Simulation summary

compound	symmetry	method	result
Cu2InAlSe4	#82	r2SCAN shifted to the HSE06 gap	ordinary index no at 589 nm (E ⊥ c) 3.01; refractive index along the c axis at 589 nm 2.97
Ca6Pd5Zn	#71	r²SCAN	Fermi-level DOS projected onto Ca 3d orbitals (per eV per Ca atom) 0.26; Fermi-level DOS projected onto Pd 4d orbitals (per eV per Pd atom) 0.079; Fermi-level DOS projected onto Zn 3d orbitals (per eV per Zn atom) 0.003
Mg2NiCu	#225	r²SCAN	ε′(633 nm) -4.7; ε2 at 633 nm 20
La3Zn2Sb3O14	#166	r²SCAN	mean atoms-in-molecules (AIM) charge on La 2.19 e; mean atoms-in-molecules (AIM) charge on Zn 1.38 e; mean atoms-in-molecules (AIM) charge on Sb 3.08 e; mean atoms-in-molecules (AIM) charge on O -1.33 e
BaSrCaWO6	#2	r2SCAN shifted to the HSE06 gap	direct absorption onset at α = 1 μm⁻¹ 4.81 eV; calculated absorption onset relative to the band gap 0.30 eV; direct absorption onset at α = 10 μm⁻¹ 4.97 eV; direct absorption coefficient at 589 nm 0.00 per μm; ideal PCE at 0.5 μm absorber thickness (direct transitions only) 0.0 %
Y4GaTe2Se	P2/m	r2SCAN+rVV10	number of electrons in occupied 5s states per Te atom 1.6; barycentre of the filled part of the Te 5s band referenced to the Fermi energy -12.45 eV; number of electrons in occupied 5p states per Te atom 4.5; barycentre of the filled part of the Te 5p band referenced to the Fermi energy -4.07 eV; number of electrons in occupied 4p states per Se atom 4.6; barycentre of the filled part of the Se 4p band referenced to the Fermi energy -4.87 eV
beta-Ca(BH4)2	#84	r2SCAN with spin–orbit coupling	valence-band spin splitting Δv 0.00 meV; spin-splitting parameter α of the valence band 0.00 eV Å; conduction-band spin splitting 0.00 meV; conduction-band spin-splitting coefficient α 0.00 eV Å
SrIrGa3Al	#51	r²SCAN	C_abs/V of a small sphere in water (400–700 nm) 12 μm²/μm³; C_abs/V of a small sphere in water (700–1350 nm) 4.5 μm²/μm³
RbLiZn2O3	#136	r²SCAN	average electron effective mass 0.35 m0
NiCuAl	#194	r²SCAN	mean Bader atomic volume of nickel 16.4 Å^3; mean Bader atomic volume of copper 12.7 Å^3; mean Bader atomic volume of aluminum 6.3 Å^3
NpSnCl6	#148	r2SCAN+U	Np magnetic moment 2.89 Bohr magnetons
Sr2TiNbO6	C2/m	HSE	calculated electronic band gap 0.00 eV
TiGa3	I4/mmm	r²SCAN	interband part of Im ε(ω) at a photon energy of 0.5 eV 20; interband part of Im ε(ω) at a photon energy of 0.75 eV 23; interband part of Im ε(ω) at a photon energy of 1 eV 31; interband part of Im ε(ω) at a photon energy of 1.25 eV 26; interband part of Im ε(ω) at a photon energy of 1.5 eV 27; interband part of Im ε(ω) at a photon energy of 2 eV 29
Ir3PtCu2B3	Amm2	r²SCAN	mean Bader atomic volume of iridium 15.4 Å^3; mean Bader atomic volume of platinum 15.9 Å^3; mean Bader atomic volume of copper 10.9 Å^3; mean Bader atomic volume of boron 6.1 Å^3
Na2RuNbO6	#14	r²SCAN	modulus of the ruthenium nuclear quadrupole coupling e²Qq/h 4.28 MHz; highest Ru NQR frequency 1.20 MHz; electric field gradient Vzz at Nb -0.68 ×10²¹ V/m²; ηQ(Nb) 0.78; modulus of the niobium nuclear quadrupole coupling e²Qq/h 5.23 MHz; highest Nb NQR frequency 0.826 MHz
Sr2Au3In4Ga	P-4m2	r²SCAN	modulus of the gallium nuclear quadrupole coupling e²Qq/h 23.0 MHz; highest Ga NQR frequency 11.5 MHz
Sc6Co2Rh	#71	r²SCAN	logarithmic derivative of the magnetic moment with respect to volume 3.97; bulk modulus under hydrostatic loading 86.5 GPa
AgInHfTe3	#11	r2SCAN+rVV10 shifted to the HSE06 gap	refractive index n along [010] at λ = 589 nm 4.32; index of refraction for 589 nm light polarized perpendicular to the bc-plane 4.37; refractive index along the c axis at 589 nm 5.56
LiNpClF4	#12	r²SCAN	net magnetization 0.29 T
Fe4NiPt3	#12	r²SCAN	Ni magnetic moment 0.84 Bohr magnetons
HfCuSn2	#129	r²SCAN	λ_dip (reflectance) 460 nm; minimum reflectance of the dip 51 %
HfTiMn2	#123	r²SCAN	plasma frequency 5.57 eV; rms electron group velocity at EF 4.17 ×10⁵ m/s; ρ·λ 7.34 ×10⁻¹⁶ Ω m²; lowest Drude plasma frequency 5.48 eV; max. plasma freq. 5.62 eV; resistivity–mean free path product along the best axis 6.91 ×10⁻¹⁶ Ω m²
ErPt4In	#216	r²SCAN	interband part of Im ε(ω) at a photon energy of 3 eV 16; interband part of Im ε(ω) at a photon energy of 5 eV 7.5
Sr2Ag5Zn4	#69	r²SCAN	volume 21.3 Å³ per atom